Crystal	Symmetry	System	Method	Result
sodium bismuth tantalum oxide (NaBi2TaO6)	R3	R3 chemical order, 29% hetero-pairs	PBEsol	calculated band gap 2.39 eV
Au2Ag2Ga intermetallic	P4/mbm	-	PBEsol	energy of formation -0.02 eV/atom
H1 Rb1 Se1 Zn1	R-3m	-	PET-OMAD-S (machine-learned potential)	energy of formation -0.62 eV/atom
thallium chromium fluoride (TlCrF6)	R-3	biaxial ε∥ = -0.75%, (0001) plane	PBEsol	volume 13.3 Å³/atom
S3 Se1 V2	P3m1	-	r2SCAN+D3(BJ)+SOC	density of states within about 0.2 eV of the Fermi level 0.227 states/eV per atom; largest spin moment on one atom 1.000 μB; largest orbital moment on one atom, in size 0.008 μB
MgCN2	R-3m	-1.5% biaxial strain in the (11-20) plane	LDA	mean electron mass 0.93 m_e
Li2ThAs2	P-3m1	-	r2SCAN+SOC	hole mass (harmonic mean over directions) 0.434 m_e
BeCdHgS3	P3m1	-	PBEsol	lowest optical phonon at the zone centre (negative if imaginary) 28.99 cm⁻¹
Ge1 Sb2 Se6 Si1	R3	-	MACE-MPA-0+D3(BJ) (machine-learned potential)	volume 26.3 Å³/atom
Y3PdIn5 intermetallic	P-62m	-	PBEsol	calculated band gap 0.00 eV
Au2SnSb	P4/mmm	-1.6% uniaxial strain along [110]	revTPSS	density of states within about 0.2 eV of the Fermi level 0.434 states/eV per atom; mean Fermi velocity 11.64 10⁵ m/s; energy relative to the unstrained cell 3.551 meV/atom; uniaxial stress, positive in tension -3.120 GPa
C2 O1 Ti3	C2/m	-	TM	calculated band gap 0.00 eV
Ag	Fm-3m	-0.75% biaxial strain in the (111) plane	r2SCAN	density of states within about 0.2 eV of the Fermi level 0.256 states/eV per atom; mean Fermi velocity 14.78 10⁵ m/s
molybdenum vanadium sulfide (Mo2VS6)	C2/m	-	rev-vdW-DF2	volume 17.9 Å³/atom
C20H13Br2As	P-1	-	optB86b-vdW	mean electron mass 2.71 m_e
K1 La1 S1 Se1	R3m	-	r2SCAN	lowest optical phonon at the zone centre (negative if imaginary) 94.15 cm⁻¹